At the PET-OMat-S (machine-learned potential) level, NiTe in No. 194 shows an atomic volume of 18.6 Å3/atom.
In the lab, SiO2 (α-quartz, P3121) shows an electronic permittivity of 2.4. At the GGA-PBE level, SiO2 in I41/amd shows a lowest q = 0 optical phonon frequency ν$_{opt}$ (minus sign if imaginary) of 331.7 cm⁻¹ and a mean high-frequency relative permittivity of 3.272.
According to r2SCAN+rVV10, Ga3B3N5As in P3m1 (at 0.5 GPa) has an electronic DOS in a window of about ±0.4 eV centered on the Fermi energy of 0.109 states/eV per atom.
At the GGA-PBEsol level, Cd$_2$Mg$_3$Se$_6$Zn in No. 1 (P1 ordering, 50% unlike pairs) shows a mass per unit volume of 4.429 g/cm^3, a ⟨d$_{NN}$⟩ of 2.538 Å, a unit-cell edge length a of 8.006 Å, a b of 8.431 Å and a lattice parameter c of 10.84 Å.
According to GGA-PBEsol, alpha-Cr$_2$O$_3$ (under biaxial strain of -3% in the (0001) plane) has a net magnetic moment μ of 0.00 μB/atom.
According to r2SCAN+rVV10, Fe$_3$N$_4$ in No. 227 has a net magnetic moment μ of 0.20 μB/atom.
According to GGA-PBE, HfS$_5$Se$_5$Zr$_4$ in No. 156 has a calculated direct band gap of 0.721 eV.
At the MACE-MPA-0 (machine-learned potential) level, AlCaLaO$_4$ in No. 107 shows an elastic modulus C$_{44}$ of 100.4 GPa, a ν$_H$ of 0.266, a polycrystalline longitudinal sound velocity of 7.281 km/s, a transverse elastic wave velocity in the polycrystal of 4.108 km/s and a Debye characteristic temperature from elastic data of 589.5 K.
Measurements on unstrained MgO3Si (enstatite, Pbca) find a band gap of 8.8 eV (300 K, normal-incidence specular reflectance). According to GGA-PBEsol, low clinoenstatite MgO$_3$Si (under biaxial strain of -1.6% in the (010) plane) has a calculated direct band gap of 4.792 eV.
According to GGA-PBE, K3PtO2 in P42/mnm has an atomic volume of 23.4 Å3/atom.
According to optB88-vdW, AgLiNbZr in No. 25 (+2% (100) biaxial strain, out-of-plane dimension fixed) has an electronic DOS in a window of about ±0.2 eV centered on the Fermi energy of 1.005 states/eV per atom.
At the revPBE level, an isolated sheet of GeS (+2.4% in-plane biaxial strain) shows a harmonic mean of the directional hole effective masses of 0.754 m₀, a total energy per atom referenced to zero strain of 4.411 meV per atom and an avg. in-plane σ$_{2D}$ (tension > 0) of 0.710 N/m.